r2SCAN+U predicts that KMnCl3 (Pnma) has a heat of formation of -1.9 eV per atom. As measured, KMnCl3 (phase not stated) has a formation enthalpy of -1.938 eV/atom (298 K, solution calorimetry).

r2SCAN+U predicts that Fe₂Ca₂O₅ (No. 26) has a heat of formation of -2.4 eV per atom. When Fe2Ca2O5 (Pnma) is measured, the formation enthalpy is -2133.8 kJ/mol (298 K).

DFT-r2SCAN gives RuUB₄ (No. 55) a heat of formation of -0.6 eV per atom.

LAK gives Mg₂SrP₂ (No. 139) a heat of formation of -1.0 eV per atom.

DFT-PBE predicts that Pd₄Ge (No. 87) has a heat of formation of -0.3 eV per atom.

DFT-HSE06 predicts that Li₂GeP₂ (No. 122) has a heat of formation of -0.5 eV per atom.

DFT-r2SCAN predicts that Be₂Os₃V₃ (No. 155) has a heat of formation of -0.3 eV per atom.

DFT-r2SCAN gives NaOsAsO6 (P312) (no spin) a heat of formation of -1.3 eV per atom.

r2SCAN+U gives CoRuO3 (R-3) a heat of formation of -1.2 eV per atom.

DFT-HSE06 predicts that InNaF₄ (No. 13) has a heat of formation of -2.7 eV per atom.

DFT-PBE predicts that BiLiS₂ (No. 141) has a heat of formation of -0.7 eV per atom.

r2SCAN+rVV10 gives AlCsTe₃ (No. 14) a heat of formation of -0.8 eV per atom.

DFT-PBE gives Ta₄Te (No. 129) a heat of formation of -0.1 eV per atom.

DFT-r2SCAN gives Pb₃CdCa₅ (No. 193) a heat of formation of -0.6 eV per atom.

DFT-r2SCAN gives AlSbOF4 (P21) a heat of formation of -3.0 eV per atom.

r2SCAN+rVV10 predicts that SnCs₂Se₃ (No. 63) has a heat of formation of -1.1 eV per atom.

r2SCAN+rVV10 gives CaCl₂ (No. 137) a heat of formation of -2.8 eV per atom. As measured, CaCl2 (hydrophilite, Pnnm) has a formation enthalpy of -795 kJ/mol (298 K).

r2SCAN+rVV10 gives Bi₃CaO₄Br₃ (No. 107) a heat of formation of -1.7 eV per atom.

DFT-PBE gives Rh₂MnSc (No. 225) a heat of formation of -0.6 eV per atom.

r2SCAN+U predicts that Dy2CrSbO7 (Imma) has a heat of formation of -3.0 eV per atom.

DFT-r2SCAN gives V₂Cu₂O₇ (No. 43) a heat of formation of -1.9 eV per atom.

r2SCAN+U predicts that SrCa3MnO5 (Cm) has a heat of formation of -2.9 eV per atom.

DFT-PBE gives Gd₇O₃N₅ (No. 160) a heat of formation of -2.0 eV per atom.

r2SCAN+rVV10 predicts that ScNaRb₂Cl₆ (No. 225) has a heat of formation of -2.4 eV per atom.

r2SCAN+U predicts that HgFeO2 (P21/c) has a heat of formation of -1.1 eV per atom.

r2SCAN+U predicts that VFe₃O₆ (No. 46) has a heat of formation of -1.9 eV per atom.

r2SCAN+rVV10 gives Al₃Os₂ (No. 139) a heat of formation of -0.5 eV per atom.

DFT-PBE predicts that SnScS₂Cl (No. 62) (spin polarization neglected) has a heat of formation of -1.4 eV per atom.

DFT-r2SCAN gives MAX-phase GaMo₂C a heat of formation of -0.1 eV per atom.

DFT-r2SCAN gives ordered Zr₀.₅Ti₀.₅Se (No. 187) a heat of formation of -1.4 eV per atom.

DFT-r2SCAN predicts that Bi₂NiEr₂ (No. 160) has a heat of formation of -0.8 eV per atom.

DFT-r2SCAN gives Rh₂NdSi₂ (No. 139) a heat of formation of -1.2 eV per atom.